First-principles data

With HSE06, we obtain for GaMg2SbO6 (R3, no. 146) a calculated least direct gap of 4.61 eV, a calculated band gap with spin-orbit coupling of 4.46 eV and a calculated least direct gap with spin-orbit coupling of 4.60 eV.
With r2SCAN+rVV10, we obtain for Ba4OI6 (P63mc, no. 186) a calculated least direct gap of 4.45 eV and a calculated band gap with spin-orbit coupling of 4.11 eV.
With HSE06, we obtain for Fe2CoF8 (I-42m, no. 121) a calculated least direct gap of 3.35 eV.
Calculations on Bi6GeSe10 (R-3m, no. 166) with HSE06 yield a calculated least direct gap of 0.84 eV, a calculated band gap with spin-orbit coupling of 0.18 eV and a calculated least direct gap with spin-orbit coupling of 0.18 eV.
Calculations on Ca2Na2F7 (P-4m2, no. 115) with HSE06 yield a calculated least direct gap of 1.79 eV.
With r2SCAN+rVV10, we obtain for SmNaCl4 (P-1, no. 2) (remark: 4f levels left out) a calculated least direct gap of 4.87 eV.
Calculations on Ir2EuBa3O9 (C2/c, no. 15) with HSE06 yield a calculated least direct gap of 0.42 eV.
Calculations on CaAgRbCl4 (P21/m, no. 11) with HSE06 yield a calculated least direct gap of 4.95 eV and a calculated band gap with spin-orbit coupling of 4.86 eV.